r2SCAN gives orthorhombic PdPtCuGa (space group Pmmm, #47) a modulus of elasticity in shear of 73.4 GPa, a Young's modulus (Y) of 195 GPa, a Poisson's ratio ν of 0.33, a density of 13 g/cm^3, a bulk modulus (K) of 192 GPa and a universal anisotropy index A^U of 0.42.
r2SCAN predicts that hexagonal Hf4SnGeN2 (space group P-6m2, #187) has a bare intraband plasma frequency ħω_p of 5.77 eV, a minimum Drude plasma frequency over polarization directions of 3.53 eV, an energy of the lowest-lying plasmon of 16.81 eV, a quasi-static Q_LSPR (−ε_1/ε_2) at 633 nm of 0.01, a percentage of solar radiation absorbed by an opaque slab of 38 % and a T_lum (film thickness 10 nm) of 24 %.
r2SCAN predicts that Ca3PtGa3 (space group C2/m) has a bare intraband plasma frequency ħω_p of 3.28 eV, a minimum Drude plasma frequency over polarization directions of 2.00 eV, an energy of the lowest-lying plasmon of 12.46 eV, a quasi-static Q_LSPR (−ε_1/ε_2) at 633 nm of 0.46, a percentage of solar radiation absorbed by an opaque slab of 41 % and a T_lum (film thickness 10 nm) of 36 %.
r2SCAN gives orthorhombic dipotassium hydrogen cyanurate (space group Cmcm, #63) an average Bader volume of K of 19.4 Å3, an average Bader volume of C of 4.3 Å3, an average Bader volume of O of 16.4 Å3, an average Bader volume of N of 15.0 Å3 and an average Bader volume of H of 2.1 Å3.
r2SCAN gives Pd2Au3Sn2 (space group C2/m) a bare intraband plasma frequency ħω_p of 5.92 eV, a minimum Drude plasma frequency over polarization directions of 5.31 eV, an energy of the lowest-lying plasmon of 11.58 eV, a quasi-static Q_LSPR (−ε_1/ε_2) at 633 nm of 0.55, a percentage of solar radiation absorbed by an opaque slab of 32 % and a T_lum (film thickness 10 nm) of 25 %.
r²SCAN+rVV10 gives monoclinic C4H2Ag2O4 (space group P21/c, #14) a conduction-band effective mass at 11° from the normal to the (001) plane of 0.92 m_0, an electron effective mass along b of 1.6 m_0 and an electron mass 11° off the a-axis of 7.1 m_0.
r2SCAN predicts that cubic VMo2Cr (space group F-43m, #216) has an E_f of 0.0 eV atom⁻¹.
r²SCAN+U predicts that trigonal LiSrNiF6 (space group P-31c, #163) has an electric field gradient (EFG) V_zz at lithium nuclei of 0.00 ×10²¹ V/m², an electric field gradient (EFG) V_zz at strontium nuclei of -4.38 ×10²¹ V/m², an asymmetry parameter of the electric field gradient at Sr of 0.00, an unsigned quadrupole coupling constant (QCC) of Sr of 32.3 MHz, a Sr NQR frequency ν_NQR (highest line) of 5.39 MHz and an electric field gradient (EFG) V_zz at nickel nuclei of 16.7 ×10²¹ V/m².
r2SCAN gives tetragonal Pd8Ga2P (space group P4/mmm, #123) an elastic stiffness constant C11 of 236 GPa, an elastic stiffness constant C12 of 160 GPa, an elastic stiffness constant C13 of 145 GPa, an elastic stiffness constant C33 of 235 GPa, an elastic stiffness constant C44 of 68.9 GPa and an elastic stiffness constant C66 of 92.3 GPa.
r2SCAN gives tetragonal Zr2IrAl8 (space group P4/mmm, #123) an elastic stiffness constant C11 of 227 GPa, an elastic stiffness constant C12 of 56.3 GPa, an elastic stiffness constant C13 of 70.9 GPa, an elastic stiffness constant C33 of 228 GPa, an elastic stiffness constant C44 of 78.8 GPa and an elastic stiffness constant C66 of 64.0 GPa.
r2SCAN gives tetragonal LaYSc2Co (space group P4/mmm, #123) a magnetization M of 0.0 μB per atom.
r2SCAN predicts that rhombohedral Zr2Fe3Ir (space group R-3m, #166) has a Fermi-level DOS projected onto Zr 4d orbitals (per eV per Zr atom) of 0.71, a Fermi-level DOS projected onto Fe 3d orbitals (per eV per Fe atom) of 0.57 and a Fermi-level DOS projected onto Ir 5d orbitals (per eV per Ir atom) of 0.29.